According to DFT (r2SCAN), In at the Σ3 symmetric tilt boundary with (112) boundary plane and [11̄0] tilt axis in fcc Rh (substituting for Rh 1.4 Å from the boundary plane, one solute atom per 0.71 nm²) (remark: this method missed its lab check) has a segregation energy from a substitutional site in bulk Rh (negative if bound) of -0.04 eV. According to RPBE, an adsorbed Mo atom on the Si termination of C11b MoSi₂(112) (top atoms shifted to the lowest form found in the cut's own cell) (remark: not checked against measurements; may depend on the cell's size; uses lower magnetic states in which it wasn't relaxed; this form of the face wouldn't be stable in equilibrium; may not be converged with the cell's size) has an effective formation energy (against the bulk, stoichiometric crystal at 300 °C) of 1.99 eV. According to optB88-vdW//rev-vdW-DF2, the reaction RuCl4(g) + 2 H2O(g) → Ru(s) + O2(g) + 4 HCl(g) (remark: this method missed its lab check, putting depositions too far uphill) has an electronic reaction energy of 3.14 eV, a reaction free energy with each gas at 1 bar (200 °C) of 1.65 eV, a reaction free energy with each gas at 1 bar (300 °C) of 1.42 eV and a reaction free energy with each gas at 1 bar (400 °C) of 1.18 eV. According to r2SCAN+rVV10, the etch step *GaF2 + *O + HF(g) + H2O(g) → *GaF2-F + *O-H + H2O(g) (HF splitting its H-F bond over GaF2 and O, with H2O as the proton's relay) on fluorinated β-Ga2O3(010), with 2.9 terminal F and 8.7 bridging F per nm² (at a site with one Ga that starts bonded to F at 1.75, F at 1.99, O at 1.87, O at 1.87 and O at 2.05 Å, 1.37 nm² cell) (remark: the surface is metastable, as it has a lower form) has a zero-point correction to the activation barrier (from the adsorbed state) of -0.04 eV, a zero-point correction to the transition-state energy (relative to the separated reactants) of 0.14 eV, a zero-point correction to the co-adsorption energy of both molecules before reaction of 0.18 eV and a zero-point correction to the reaction energy (from the separated reactants to the separated products) of 0.12 eV. According to PBEsol on r2SCAN geometries, Re on Mo's site in MoP in P-6m2 (rich limits set by the pure elements or spontaneous vacancies, ignoring other compounds) (remark: not checked against measurements) has a solution energy (Mo-rich, Re from bulk Re) of 0.88 eV and a solution energy (P-rich, Re from bulk Re) of -0.64 eV. According to HSE06-D3(BJ)//r2SCAN+rVV10, the reaction O-H* + O-SiH3* → (O)2SiH2* + H2 (later ligand exchange; following O-H* + SiH3(NiPr2) → O-SiH3* + HNiPr2; the grafted Si is bonded to two O of the surface) on hydroxylated m-HfO₂(1̄11) slab carrying 2.3 terminal OH and 2.3 bridging OH groups per square nanometre (1.31 nm² cell) (remark: not checked against measurements) has a reaction energy (to the separated products) of 0.12 eV, a reaction energy (to the separated products, at the best site found) of -0.21 eV and a reaction energy (to the adsorbed products, before desorption) of 0.23 eV. At the r2SCAN+rVV10 with HSE06 band edges + a hydrogenic model with r2SCAN's band mass level, Cu at an interstitial site in Bi₃SbTe₆ in R3̄m (an ordered alloy) (remark: a lower state may be missing; spin-orbit coupling matters here, and is left out; less sure for a partly filled d or f shell; this method missed its lab check) shows a transition level above valence band (+1/0) of 0.70 eV and a transition level below conduction band (+1/0) of 0.00 eV. According to RPBE on r2SCAN geometries, Cr migration by the interstitial mechanism in TiB2 in P6/mmm (remark: not checked against measurements; may not be converged with the cell's size) has a solution energy at the highest saddle (against bulk Cr) of 9.74 eV. At the optB88-vdW//rev-vdW-DF2 level, Ir(Me-amd)(CO) adsorbed on Si-terminated IrSi(011) (axes b < a < c) precovered with 15.3 Si per nm² (1.57 nm² cell, Me-amd: N,N'-dimethylacetamidinate) (remark: the same calculation in rev-vdW-DF2 missed its lab check on clean surfaces; the surface itself rearranges; the layer is metastable) shows a formation energy (against Ir(s), CH4(g), NH3(g), H2O(g) and H2(g)) of 3.16 eV and a change in adsorption energy from the clean surface (positive if weaker) of -0.60 eV. According to r2SCAN on HSE06 geometries, Hf on Al's site next to a vacancy of O in α-Al2O3 in R-3c (charge -1, spin 1, about C1 symmetry) (remark: the ground state is unsure) has a net spin on all the Al atoms of 0.52 electrons, a net spin on all the Hf atoms of 0.97 electrons and a net spin on all the O atoms of 0.51 electrons. At the r2SCAN+rVV10 level, γ-InSe (R3m) doped with Zn on 3.12% of the In sites (5.3×10²⁰ cm⁻³) (bulk layered crystal, periodic array of neutral dopants, site beside 3 Se and 1 In (in its layer's lower half, along z), at the undoped r2SCAN+rVV10 lattice, site symmetry 3m) (remark: not checked against measurements; another form is close in energy, and other methods may prefer it) shows a lattice strain along c if the cell were freed of -1.203 %, a lattice strain perpendicular to c if the cell were freed of 0.086 %, a linear lattice strain per dopant density of -6.48 Å³ and a theoretical change in the band gap from the dopants' lattice strain alone of -0.079 eV. At the r2SCAN+rVV10 level, a substitutional P impurity at the Pb site in rock-salt lead(II) selenide shows a distance from the P atom to its nearest neighbour, Se (charge +1) of 2.33 Å and a displacement of the P atom from the lattice site (charge +1) of 0.53 Å.